Calculations on an yttrium atom occupying a barium lattice site in BaFeO3 [Pm-3m] (on 1 of 7 sublattice sites) with DFT-PBEsol yield a substitution energy of -2.32 eV.

With DFT-HSE06, we obtain for a chromium atom occupying a manganese lattice site in TaNbMoMn [P4mm] (on 1 of 8 sublattice sites) (remark: doubtful: it includes the strain energy of another functional's geometry) a substitution energy of -0.10 eV.

With PET-OMat-S (machine-learned potential), we obtain for Mo substituting for Ti (site 2 of 4) in Ti7CuAl6 [P2/m] (1 in 14) a substitution energy of 0.31 eV.

With DFT-r2SCAN, we obtain for Mo substituting for Ti in Ti6Al2O [Fm-3m] (1 in 24) (remark: doubtful) a substitution energy of 0.65 eV.

Calculations on a phosphorus atom occupying an oxygen lattice site in Ca6Mg2O [Fm-3m] (on 1 of 4 sublattice sites) with DFT (LDA) (remark: doubtful: it includes the strain energy of another functional's geometry) yield a substitution energy of 3.80 eV.

With DFT-PBEsol, we obtain for a tellurium atom occupying a germanium lattice site in beta-Ge3N4 [P6_3/m] (on 1 of 12 sublattice sites) a substitution energy of 4.57 eV.

With SevenNet-l3i5 (machine-learned potential), we obtain for Mn substituting for Ti in TiCr2 [Fd-3m] (1 in 8) a substitution energy of 0.89 eV.

Calculations on a silicon atom occupying a germanium lattice site in Mn2PtGe [P4/mmm] (on 1 of 8 sublattice sites) with PET-OMat-S (machine-learned potential) yield a substitution energy of -0.48 eV.

With DFT-r2SCAN, we obtain for a silicon atom occupying an antimony lattice site in Na4Ag2PSb [Amm2] (on 1 of 4 sublattice sites) a substitution energy of 2.15 eV.

Calculations on a sulfur atom occupying a carbon lattice site in Ta2CN [P-6m2] (on 1 of 8 sublattice sites) with DFT-r2SCAN yield a substitution energy of -1.03 eV.

Calculations on In substituting for Ge (12-fold site) in V10Ge7 [P-31m] (1 in 14) with DFT-HSE06 (remark: doubtful: this method may have relaxed the cell to another structure than the given one) yield a substitution energy of 1.61 eV.

Calculations on an antimony atom occupying a selenium lattice site in W3Se2Te4 [P-6m2] (on 1 of 8 sublattice sites) with MACE-MPA-0 (machine-learned potential) (remark: doubtful: it includes the strain energy of another functional's geometry) yield a substitution energy of 1.82 eV.

With DFT-HSE06, we obtain for a tantalum atom occupying a magnesium lattice site in MgO2 [Pa-3] (on 1 of 8 sublattice sites) (remark: doubtful: it includes the strain energy of another functional's geometry) a substitution energy of -1.18 eV.

With BEEF-vdW, we obtain for N substituting for C (next to 4 Si) in WSi2C3 [P3m1] (1 in 12) (remark: doubtful: it includes the strain energy of another functional's geometry) a substitution energy of -1.16 eV.

With DFT-HSE06, we obtain for a lead atom occupying an indium lattice site in In2Se [P6_3/mmc] (on 1 of 16 sublattice sites) a substitution energy of 0.51 eV.

With DFT-r2SCAN, we obtain for a platinum atom occupying a copper lattice site (next to 4 Al, 1 Cu and 3 Ni) in Ni3Cu3Al2 [R3m] (on 1 of 12 sublattice sites) a substitution energy of -0.91 eV.